Compound	System	Method	Remark	Result
clean (0001) facet of Ru	reaction Ru(tmm)(CO)3 → Ru(tmm)(CO)3* (between the inhibitors; Ru(tmm)(CO)3 = tricarbonyl(trimethylenemethane)ruthenium) at a full inhibitor layer of (dimethylamino)dimethyl(octyl)silane (bound by SiMe2(nOct)(NMe2) → SiC12H28N* + ½ H2; 1.9 per nm²), 1.57 nm² surface unit cell, gas-phase pressure of 10 Pa	transition-state theory on optB88-vdW//r²SCAN+rVV10	not checked against measurements; from a constrained structure, not a true saddle; the top may be a constrained point on the way into the layer; with estimated vibrations	Arrhenius activation energy of the reaction from the adsorbed state (250 °C) 0.49 eV; log10 of the rate constant of the reaction from the adsorbed state in s⁻¹ (250 °C) 7.3; log10 of the reverse rate constant in s⁻¹ (250 °C) -5.7; log10 of the reaction probability per collision (250 °C) -0.3
bare TiN(100)	dicarbonyl(cyclopentadienyl)(ethyl)ruthenium adsorbed on a full inhibitor layer of acetic acid (bound by AcOH → C2H3O2* + ½ H2; 5.6 per nm²), 1.78 nm² cell	rev-vdW-DF2//r²SCAN+rVV10	not checked against measurements	molecular adsorption energy (negative if bound) -0.36 eV
a-HfO2 with 6.7 F/nm²	reaction [C4H9S]* + MoO2Cl2 → Cl* + [C4H9S]MoO2Cl at a full inhibitor layer of butanethiol (bound by BuSH + F* → C4H9S* + HF; 4.2 per nm²), less one molecule per cell,, 1.19 nm² surface unit cell, gas-phase pressure of 10 Pa	transition-state theory on ωB97M-V//r²SCAN+rVV10	not checked against measurements; from a constrained structure, not a true saddle; one patch of a glass that a learned potential made; other bonds change too; the slab has a lower form; the true top may be higher; with estimated vibrations	log10 of the net rate per site in s⁻¹, ignoring competing reactions (250 °C) 1.1; log10 of the net rate per site in s⁻¹, ignoring competing reactions (400 °C) 0.8; log10 of the net rate per site in s⁻¹, ignoring competing reactions (550 °C) 0.5
amorphous SiO2 with 4.1 OH per nm²	MoO2Cl2 adsorbed on a full inhibitor layer of phenylphosphonic acid (bound by PhPO3H2 + OH* → PC6H6O3* + H2O; 3.4 per nm²), 1.45 nm² cell	transition-state theory on HSE06-D3(BJ)//r²SCAN+rVV10	not checked against measurements; one patch of a glass that a learned potential made; the slab has a lower form; with estimated vibrations	Arrhenius activation energy of molecular desorption (400 °C) 1.13 eV; log10 of the rate constant of molecular desorption in s⁻¹ (250 °C) 7.0; log10 of the rate constant of molecular desorption in s⁻¹ (400 °C) 9.5; log10 of the rate constant of molecular desorption in s⁻¹ (550 °C) 11.0
clean (110) facet of W	reaction Mo(cht)(CO)3 → C10H7MoO3* + H* (by C-H scission; Mo(cht)(CO)3 = tricarbonyl(cycloheptatriene)molybdenum) at a full inhibitor layer of aniline (bound by aniline → C6H6N* + ½ H2; 2.7 per nm²), less one molecule per cell,, 1.48 nm² surface unit cell, gas-phase pressure of 10 Pa	transition-state theory on optB88-vdW//r²SCAN+rVV10	not checked against measurements; with estimated vibrations	Arrhenius activation energy of the reaction from the adsorbed state (250 °C) 0.50 eV; log10 of the rate constant of the reaction from the adsorbed state in s⁻¹ (250 °C) 8.3; log10 of the reverse rate constant in s⁻¹ (250 °C) 4.0; log10 of the reaction probability per collision (250 °C) -0.3